Computed values

| Crystal | Symmetry | System | Theory | Remark | Result |
|---|---|---|---|---|---|
| Ba2CuAu | P63/mmc | - | r²SCAN | - | incompressibility 19 GPa |
| HfGeO₄ | #65 | (010) face | r²SCAN | - | surface energy 1.1 J/m^2 |
| RbKBi2O6 | P4/mmm | - | r²SCAN | - | G 80 GPa; elastic modulus (E) 191 GPa |
| Ba₂SnSbN | #160 | - | HSE06 with spin-orbit coupling | - | proportion of Rashba-type spin texture at the VB edge calculated with HSE06 0.00 % |
| HgCd₂ZnSe₄ | #121 | - | r²SCAN | - | incompressibility 54 GPa |
| CaP₃NOF₁₈ | #1 | - | r2SCAN+rVV10 | - | G 8 GPa; elastic modulus (E) 21 GPa |
| Sc₃ZrNb₂N₆ | #63 | - | PBEsol | - | volume per atom 11 A^3/atom |
| NdBiTeO₆ | #19 | temperature: 300 | HSE06 | - | largest eigenvalue of the κl tensor at 300 K (HSE06 + BTE) 1.74 W/(m·K); average isotopically pure lattice thermal conductivity at 300 K (BTE, HSE06) 1.68 W/(m·K); 4-phonon scattering normalised by total scattering for heat-transporting modes at 300 K (phonon Boltzmann equation, HSE06 hybrid DFT) 6.8 %; cutoff MFP giving half of the total lattice thermal conductivity at 300 K by the BTE with the HSE06 hybrid functional 32.8 nm; lattice thermal conductivity κa at 300 K (Boltzmann transport, HSE06 hybrid functional) 1.69 W/(m·K); κph,b (300 K, HSE06 BTE) 1.59 W/(m·K) |
| W₂ReTc | #131 | - | r²SCAN | - | mass density 17.60 g cm⁻³; E_coh 7.36 eV/atom; density of states at the Fermi level 0.856 per eV per atom |
| Hf₃SiC₄ | #160 | (101̄7) face | r²SCAN | - | surface energy 1.6 J/m^2 |
| Be₃Ti₄N₆ | #187 | - | r²SCAN | - | net magnetic moment μ 0.0 μB/atom |
| ScCo₂In | #51 | - | r²SCAN | - | volume per atom 17 A^3/atom |
| Dy₂IrAg | #225 | - | r²SCAN | - | room-temperature resistivity 15 μΩ-cm |
| BHS | P63mc | - | HSE06+D3 | - | computed min. direct gap 5.55 eV; mass density 2.00 g cm⁻³; decomposition energy ΔEd (compound minus competing phases) 35 meV/atom |
| Ge₂Te₃ | #148 | - | HSE06 | - | computed min. direct gap 1.30 eV |
| RuVO₄ | #14 | - | r²SCAN | - | formation enthalpy -1.9 eV/atom |
| BaAg₂Se₂ | #62 | - | HSE06+D3 | - | computed VBM–CBM gap 1.2 eV |
| Be₂PoTe | #160 | - | HSE06 | - | computed min. direct gap 3.05 eV |
| Na2SnS3 | C2/m | - | r2SCAN+rVV10 | - | volume per atom 21 A^3/atom |
| FeSbTe | #14 | - | HSE06 | - | computed VBM–CBM gap 0.0 eV |
| Nb₇Si₂N₁₀ | #194 | - | r²SCAN | the magnetic order is undecided | largest local moment 0.09 μ_B; magnetization 0.03 T; magnitude of the spin polarisation of the Fermi-level density of states 31 % |
| LaRh3B | Pm-3m | - | LDA | - | net magnetic moment μ 0.0 μB/atom |
| MgZnS2 | Pna21 | - | HSE06 | - | formation enthalpy -1.3 eV/atom |
| MoO₃ | #161 | - | a switching path (energies and Berry phases in r2SCAN+U) | - | ideal polarisation reversal field 17.0 MV/cm |
| LiZr₃TaN₆ | #5 | (131) face | r²SCAN | - | surface energy 1.3 J/m^2 |
| Ag₂TiO₃ | #15 | - | r2SCAN+U | - | computed VBM–CBM gap 1.7 eV |
| BeAl₂GeN₄ | #31 | - | r²SCAN | - | electronic dielectric permittivity εel (r2SCAN meta-GGA) 4.54 |
| Zr₄CN₂Cl₂ | #164 | - | r2SCAN+D4 | - | volume per atom 15 A^3/atom |
| MnIr₂Al₃ | #164 | - | r²SCAN | - | mass density 10.47 g cm⁻³; decomposition energy ΔEd (compound minus competing phases) 57 meV/atom; E_coh 5.50 eV/atom; density of states at the Fermi level 0.34 per eV per atom |
| ordered Hf₀.₅Zr₀.₅Au₂ | #123 | nonmagnetic calculation | r²SCAN | - | G 41.6 GPa; elastic modulus (E) 115 GPa |
| Co₂AlGe₂ | #10 | - | r2SCAN+rVV10 | - | volume per atom 13 A^3/atom |
| LiGaGe₂Si₅As₂ | #11 | - | r2SCAN+rVV10 | - | G 37 GPa; elastic modulus (E) 92 GPa |